DFT results

| Compound | Space group | System | Functional | Remark | Result |
|---|---|---|---|---|---|
| hexagonal Ni6TaZn | P-6m2, No. 187 | gold-on-zinc substitution (Au_Zn), site fraction 1/6 | PBEsol | - | DOS near EF (about ±0.4 eV) 0.842 states/eV per atom |
| cubic AlMn2Mo | Fm-3m, No. 225 | neutral molybdenum on the manganese site (Mo_Mn), cell size N_atoms = 32 | r²SCAN | doubtful | DOS near EF (about ±0.4 eV) 0.504 states/eV per atom; spin polarization ratio near the Fermi energy 1.86 %; cell spin magnetic moment 40.68 μ_B; largest atomic spin magnetic moment 3.500 μ_B |
| rhombohedral InSTi2 | R-3m, No. 166 | - | HSE06 | - | DOS near EF (about ±0.4 eV) 0.619 states/eV per atom; Hill-averaged shear modulus GH 51.15 GPa; E_VRH 132.3 GPa; elastic tensor component C11 174.6 GPa; elastic tensor component C12 68.73 GPa; elastic tensor component C13 72.71 GPa |
| tetragonal Ni6S2Si | I4mm, No. 107 | gallium-on-silicon substitution (Ga_Si), site fraction 1/4 | r2SCAN+SOC | - | DOS near EF (about ±0.4 eV) 0.603 states/eV per atom |
| alpha-tin | - | - | r²SCAN | - | DOS near EF (about ±0.4 eV) 0.059 states/eV per atom |
| rhombohedral AlCTi3 | R-3m, No. 166 | rhenium-on-aluminum substitution (Re_Al), site fraction 1/7 | r²SCAN | - | DOS near EF (about ±0.4 eV) 0.561 states/eV per atom |
| monoclinic Co5Fe2Ni4Pd | C2/m, No. 12 | - | r²SCAN | - | DOS near EF (about ±0.4 eV) 0.776 states/eV per atom; spin polarization ratio near the Fermi energy -66.87 %; largest atomic spin magnetic moment 3.083 μ_B |
| Cu2GeSTe2 | Cm | neutral Cu-on-Ge antisite, 30-atom cell | BEEF-vdW | - | DOS near EF (about ±0.4 eV) 0.453 states/eV per atom |
| tetragonal AlFe2Zn | P4/mmm, No. 123 | gallium-on-aluminum substitution (Ga_Al), site fraction 1/8 | v2-sregTM | - | DOS near EF (about ±0.4 eV) 0.602 states/eV per atom; spin polarization ratio near the Fermi energy -49.03 %; cell spin magnetic moment 33.29 μ_B; largest atomic spin magnetic moment 2.172 μ_B |
| monoclinic GeLaPtSi | P2_1/m, No. 11 | aluminum-on-germanium substitution (Al_Ge), site fraction 1/8 | PBEsol | - | DOS near EF (about ±0.4 eV) 0.378 states/eV per atom |
| tetragonal In4Mg9 | I4/m, No. 87 | neutral vacant indium site (Va_In), cell size N_atoms = 39 | r²SCAN | - | DOS near EF (about ±0.4 eV) 0.377 states/eV per atom |
| tetragonal Al3CoNiPt | P4/mmm, No. 123 | - | r²SCAN | - | DOS near EF (about ±0.4 eV) 0.416 states/eV per atom |
| tetragonal PdRh3Y4 | P4/mmm, No. 123 | neutral vacant rhodium site (Va_Rh) (site 2 of 3), cell size N_atoms = 32 | HSE06 | - | DOS near EF (about ±0.4 eV) 0.465 states/eV per atom |
| triclinic SbSc5Te5 | P-1, No. 2 | neutral vacant tellurium site (Va_Te) (site 1 of 3), cell size N_atoms = 33 | HSE06 | - | DOS near EF (about ±0.4 eV) 0.449 states/eV per atom |
| tetragonal BaCa6Mg2 | P4/mmm, No. 123 | neutral xenon at an interstitial site (Xe_i), cell size N_atoms = 36 | PBEsol | - | DOS near EF (about ±0.4 eV) 1.196 states/eV per atom |
| rhombohedral Al4C6Nb3 | R-3m, No. 166 | neutral aluminum on the niobium site (Al_Nb) (site 1 of 2), cell size N_atoms = 52 | HSE06 | - | DOS near EF (about ±0.4 eV) 0.160 states/eV per atom |
| CaC2-type yttrium dicarbide | - | tungsten-on-yttrium substitution (W_Y), site fraction 1/16 | r²SCAN | - | DOS near EF (about ±0.4 eV) 0.246 states/eV per atom |
| monoclinic CHf4N5Zr2 | C2/m, No. 12 | arsenic-on-nitrogen substitution (As_N) (site 2 of 3), site fraction 1/15 | PBEsol | - | DOS near EF (about ±0.4 eV) 0.292 states/eV per atom |
| trigonal Ag3C6FeN6 | P-31m, No. 162 | phosphorus-on-carbon substitution (P_C), site fraction 1/12 | optB88-vdW | - | DOS near EF (about ±0.4 eV) 0.330 states/eV per atom; spin polarization ratio near the Fermi energy -32.90 %; largest atomic spin magnetic moment 0.731 μ_B |
| trigonal In2Mg6Rh | P31m, No. 157 | - | vdW-DF2 | doubtful | DOS near EF (about ±0.4 eV) 0.383 states/eV per atom |
| triclinic Al3Cu4Ir3 | P-1, No. 2 | - | PBEsol | - | DOS near EF (about ±0.4 eV) 0.482 states/eV per atom |
| orthorhombic Al10CoNi3Ti2 | Amm2, No. 38 | - | r²SCAN | - | DOS near EF (about ±0.4 eV) 0.346 states/eV per atom; ΔE_mix vs. I4/mmm TiNi2Al5 and I4/mmm TiCo2Al5 0.207 meV per atom |
| tetragonal Co4Fe3Pt | I4/mmm, No. 139 | - | PBEsol | - | DOS near EF (about ±0.4 eV) 0.837 states/eV per atom; spin polarization ratio near the Fermi energy -47.82 %; largest atomic spin magnetic moment 2.865 μ_B |
| Au5In9Sn | Cm | - | r²SCAN | - | DOS near EF (about ±0.4 eV) 0.326 states/eV per atom |
| tetragonal AlGe3La2Rh4 | P-4m2, No. 115 | neutral rhodium on the germanium site (Rh_Ge) (5-fold site), cell size N_atoms = 30 | PBEsol | - | DOS near EF (about ±0.4 eV) 0.613 states/eV per atom |
| tetragonal InOY2Zr | P4/mmm, No. 123 | neutral zirconium on the yttrium site (Zr_Y), cell size N_atoms = 30 | r²SCAN | - | DOS near EF (about ±0.4 eV) 0.682 states/eV per atom |
| Co7Ge3Si | P3m1 | Cu substituting for Co (next to 6 Co, 2 Ge and 3 Si), 1 in 21 | r²SCAN | doubtful: the cells may differ in a second way, such as a distortion that only some of them made, so their differences needn't come from the stated change | DOS near EF (about ±0.4 eV) 0.667 states/eV per atom; spin polarization ratio near the Fermi energy -33.48 % |
| tetragonal S4Sc3 | I4/mmm, No. 139 | neutral vacant sulfur site (Va_S) (4-fold site), cell size N_atoms = 35 | WC | - | DOS near EF (about ±0.4 eV) 0.411 states/eV per atom |
| tetragonal AsNb4Ni | P4/mcc, No. 124 | titanium-on-niobium substitution (Ti_Nb), site fraction 1/16 | PBEsol | - | DOS near EF (about ±0.4 eV) 0.889 states/eV per atom |
| tetragonal CaLa2Zn3 | P4/mmm, No. 123 | - | r²SCAN | - | DOS near EF (about ±0.4 eV) 0.777 states/eV per atom |
| monoclinic AuNSr6 | C2/m, No. 12 | neutral vacant strontium site (Va_Sr) (9-fold site), cell size N_atoms = 32 | r2SCAN+rVV10+SOC | - | DOS near EF (about ±0.4 eV) 0.735 states/eV per atom |
| orthorhombic CuNi | Pnma, No. 62 | - | HSE06 | - | DOS near EF (about ±0.4 eV) 0.275 states/eV per atom; spin polarization ratio near the Fermi energy -13.25 %; largest atomic spin magnetic moment 0.944 μ_B |